Computed values

Compound  Symmetry  Method  Remark  Result
InCrSe3  Pnma  r2SCAN+rVV10 and PBEsol+U  -  electronic permittivity 9.02; ionic permittivity 2.68; refractive index 3.00; birefringence 0.353; reflectance below the gap 0.250; electronic polarisability 22.5 Å³ per formula unit
rhombohedral Sn<sub>4</sub>BiLa<sub>3</sub>O<sub>14</sub>  R-3m  r2SCAN  has imaginary modes  electronic permittivity 4.49; refractive index 2.12; birefringence 0.024; reflectance below the gap 0.129; electronic polarisability 39.3 Å³ per formula unit; highest polar longitudinal frequency 652 cm-1
orthorhombic InBiBa<sub>2</sub>Se<sub>5</sub>  Cmc2<sub>1</sub>  r2SCAN and r2SCAN+rVV10  -  electronic permittivity 7.35; ionic permittivity 15.2; refractive index 2.71; birefringence 0.257; reflectance below the gap 0.213; electronic polarisability 44.3 Å³ per formula unit
orthorhombic copper(I) tetrachloroaluminate  Pna2<sub>1</sub>  r2SCAN and r2SCAN+rVV10  -  electronic permittivity 3.01; ionic permittivity 1.42; refractive index 1.73; birefringence 0.036; reflectance below the gap 0.072; electronic polarisability 13.5 Å³ per formula unit
rhombohedral Sb<sub>2</sub>TeS<sub>2</sub>  R-3m  HSE06  -  electronic permittivity 19.2; refractive index 4.38; birefringence 1.587; reflectance below the gap 0.395; electronic polarisability 27.6 Å³ per formula unit
half-Heusler BiPdNd  -  r2SCAN and r2SCAN+rVV10  -  electronic permittivity 20.0; ionic permittivity 1.98; refractive index 4.47; birefringence 0.000; reflectance below the gap 0.402; electronic polarisability 16.1 Å³ per formula unit
BaCe2ZnS5  I4/mcm  HSE06  -  electronic permittivity 6.10; refractive index 2.47; birefringence 0.052; reflectance below the gap 0.179; electronic polarisability 32.2 Å³ per formula unit
orthorhombic Nb<sub>2</sub>Tl<sub>5</sub>S<sub>4</sub>Br<sub>9</sub>  Immm  r2SCAN and r2SCAN+rVV10  has imaginary modes  electronic permittivity 5.19; refractive index 2.28; birefringence 0.158; reflectance below the gap 0.152; electronic polarisability 79.7 Å³ per formula unit; highest polar longitudinal frequency 579 cm-1